Crystal	Symmetry	Case	Method	g(E_F), electronic density of states per atom at the Fermi level [states/(eV atom)]
cubic nickel monoaluminide (NiAl)	Pm3̄m	free-standing (111) nanofilm (thickness 1.73 nm), 21 atomic layers, both faces Al-terminated	PBEsol on rescaled r2SCAN geometries	0.482